At the SCAN level, HfOs in Pm-3m shows a near-Fermi-level density of states (DOS, window half-width ≈ 0.2 eV) of 0.149 states/eV per atom. According to AM05, rhombohedral TaTiCSi in R3m has a near-Fermi-level density of states (DOS, window half-width ≈ 0.2 eV) of 0.593 states/eV per atom and an average band velocity magnitude at EF of 4.366 10⁵ m/s.